Calculated properties

bare Ni(111), surface Ni atom (bonded to 9 Ni, and to Mo of the adsorbate; level with the adsorbate-free surface's top heavy atom) beside the adsorbed product of the step MoO2Cl2 → MoO2Cl* + Cl*, coverage 1.20 per nm² by RPBE ΔSCF on r2SCAN+rVV10 geometries (remark: its lab check passed, but had no case like this; the product may have lower forms; about the mean of a spin-split line) -> Ni 2p3/2 core-level shift with respect to the substrate line 0.44 eV
molybdenum mononitride (MoN) in Pnma, vacancy-assisted germanium migration, on Mo's site, paired with a vacancy of Mo, axes b < c < a by RPBE on r2SCAN geometries (remark: the same calculation in r2SCAN missed its lab check; the perfect host can distort, which makes this less sure; a structure wasn't relaxed in its final electronic state) -> activation energy of diffusion at a fixed vacancy concentration 1.81 eV
amorphous In-Ga-Zn oxide (In:Ga:Zn = 1:4:1), In atom (neighbours O at 2.02, 2.05, 2.10, 2.13 and 2.59 Å; nearest metal Ga at 3.15 Å; 7.07 Å from the defect) at an O vacancy holding one H (charge 0; as H on metal; the missing O was bonded to 1 In, 1 Ga and 1 Zn; nearest metals Zn at 2.3 Å, Ga at 2.4 Å, In at 2.6 Å, Ga at 2.9 Å and Zn at 3.1 Å) by HSE06 on r2SCAN geometries (remark: not checked against measurements; a learned potential made the glass; this method's Ga and In couplings were 30 to 70% too small in two measured radicals; the isotropic part lacks core polarization; this form is never the stable one in HSE06) -> a_iso(¹¹⁵In) 53.3 MHz, smallest-magnitude eigenvalue of the In-115 hyperfine matrix 52.1 MHz, intermediate-magnitude principal value of the ¹¹⁵In hyperfine tensor 52.5 MHz, strongest principal hyperfine coupling to the indium-115 nucleus 55.2 MHz
C-type scandium oxide, Al_Sc–Al_Sc pair, charge +1, C1 symmetry by HSE06 at r2SCAN's lattice -> average Al–O bond length (3 bonds) for the defect Al atom closer to its nearest O 1.883 Å, mean bond length d_Al–O over 5 bonds of the defect Al whose shortest bond to O is the longer of the two 1.953 Å
the product complex of the gas-phase ligand exchange Ga(C2H5)3 + Ga(CH3)3 → Ga(C2H5)2(CH3) + Ga(C2H5)(CH3)2, singlet by ωB97M-V//ωB97X-D3(BJ) (remark: not checked against measurements) -> enthalpy at 298 K with respect to the infinitely separated reactants -36.1 kJ/mol
wurtzite AlN in P63mc, Si on Al's site next to a vacancy of N, charge -3, spin 1/2, about Cs symmetry, nucleus: N with 4 Al at 1.88 to 1.93 Å, 3.8 Å from the atom with the most spin, mean of 2 alike by r2SCAN on HSE06 geometries -> ¹⁴N NQCC 0.07 MHz, Voronoi atomic spin population ρ 0.035 electrons
Ti2AlC in P63/mmc, Re_Al by r²SCAN -> Bader charge on Re -2.55 e, Re magnetic moment 0 μB, V_rel -5.1 Å3, minimum Re-Ti distance 2.75 Å, minimum Re-Al distance 2.76 Å
amorphous In-Ga oxide (In:Ga = 1:2), O atom (bonded to 1 In and 3 Ga; to 1 In and 2 Ga without the defect; 3.28 Å from the defect) at an O vacancy holding two H (charge +2; as one H on metal and a hydroxyl; the missing O was bonded to 2 In and 1 Ga; nearest metals Ga at 1.9 Å, In at 2.3 Å, In at 2.4 Å, In at 3.4 Å and Ga at 3.5 Å) by r²SCAN (remark: not checked against measurements; a learned potential made the glass; includes a lasting rearrangement of the glass; without the cell's charged background, about 0.2 eV higher per unit of positive charge; with the core hole its sign may differ) -> initial-state O 1s core-level shift (CLS) from the mean O binding energy in the defect-free film 0.04 eV, initial-state oxygen 1s core-electron binding energy minus that of the same atom without the defect 0.09 eV